DFT results

Calculations on Cl substituting for O in BaZnOS (P3m1) (1 in 9) with r2SCAN meta-GGA yield a unit cell dimension a of 4.102 Å, a length of lattice vector c of 6.102 Å, a mean distance between the dopant and the closest atom of 2.373 Å and a relative change in mean atomic volume of 3.683 %.

With r2SCAN+rVV10, we obtain for a sheet of GeI2 (germanium(II) iodide) (No. 166) (2 ML) a reciprocal of the direction-averaged inverse hole effective mass of 1.018 m₀.

With r2SCAN+rVV10, we obtain for Co_{Al} in AlCd2AgTe4 (No. 121) (1/4 substitution) a total magnetization of the cell of 2 Bohr magnetons and a highest spin magnetic moment among all atomic sites of 2.180 Bohr magnetons.

Calculations on Cs2NaScH6 (Fm-3m) with DFT (PBEsol) (remark: without LO-TO splitting) yield a maximum zone-center phonon frequency (no LO-TO splitting) of 1311 1/cm.

With PET-OMat-S (machine-learned potential), we obtain for a neutral Ti vacancy in Hf3Ti3Ge2Si (P31m) (27-atom cell, from the pure elements) a defect formation energy of 2.63 eV.

Calculations on Li2Nb2Se3S (P3m1) with DFT (PBEsol) (remark: without LO-TO splitting) yield a maximum zone-center phonon frequency (no LO-TO splitting) of 418 1/cm.

Calculations on S_{Br} in antifluorite dipotassium hexabromoosmate (x_S = 16.7%) with r2SCAN meta-GGA yield a power reflection coefficient at 589 nm of 23.20 %, a n at 589 nm of 2.398, a n at 193 nm of 1.618 and an optical constant k at λ = 193 nm of 0.695.

Calculations on SnPb2STe2 (11-20) (No. 164) (film 8.8 angstroms in thickness) with r2SCAN meta-GGA yield a mean NN distance of 2.851 Å, a z_max − z_min of the slab's atomic positions of 6.929 Å and a smallest interatomic separation of 2.744 Å.